SnSi5GeC5 (space group Cm) was studied in DFT (PBEsol), where its energy of mixing from SnSi5Ge6 and SnSi5C6 in the Cm structure equals 225.7 meV/atom.